Calculated properties

## Y$_2$ThIr in Pnma
r2SCAN results
remark: the magnetic order is undecided
net moment: 0.12 μB/atom

## TiV$_2$C in Cmcm, isolated B impurity
r2SCAN results
heat of solution of B on C's site: -1.57 eV
heat of solution of B on C's site at saturation: 0.42 eV
change of volume by one atom of B on C's site: 2.9 Å³

## CsTlO$_2$ in R$\bar{3}$m
vdW-DF-cx results
energy of formation: -1.06 eV/atom

## AgCd2InS4 in Cm, (010) surface
RPBE results
remark: relaxed again to a volume 9% larger than its try's
adsorption energy of C by RPBE: 4.46 eV

## PdZr$_7$Ge$_8$O$_{32}$ in C2
r2SCAN results
net moment: 0.00 μB/atom

## Zn$_3$Ta$_2$O$_8$ in C2/c
DD-r2SCANH with spin-orbit coupling results
excess of the least direct gap over the band gap by DD-r2SCANH: 0.00 eV

## CdZnGe$_2$P$_4$ in I$\bar{4}$
r2SCAN+rVV10 results
shear modulus: 46 GPa
Young's modulus: 116 GPa

## La$_3$Ni$_2$Si$_2$N$_3$ in I4/mmm
r2SCAN results
energy of formation: -1.27 eV/atom

## La$_3$Mg$_3$Ru$_2$ in C2/m
r2SCAN results
shear modulus: 21 GPa
Young's modulus: 54 GPa

## LaNiBi$_2$ in P4/nmm
r2SCAN results
net moment: 0.00 μB/atom

## Cu$_3$GeS$_4$ in I$\bar{4}$2m
r2SCAN results
shear modulus: 34 GPa
Young's modulus: 89 GPa

## K$_4$GeSe$_4$ in P$\bar{4}$3n
r2SCAN+rVV10 results
volume: 31.9 Å³/atom

## In2S3 in I41/amd
HSE06 results
density: 4.51 g/cm³
expt.: density 4.63 g/cm³ (β, 300 K)

## KTbGeS4 in P21
HSE06 results
remark: 4f levels left out
theoretical least direct gap: 3.54 eV
theoretical band gap with spin-orbit coupling: 3.48 eV

## WZn7Ge8As12P4 in P1
r2SCAN results
energy of formation: -0.15 eV/atom

## NbRhP in Pnma, interstitial carbon
r2SCAN results
binding energy of one added C atom: -2.59 eV
volume that one added C atom takes up: 9.4 Å³
change of the cell's net moment with one C atom added: 0.00 μB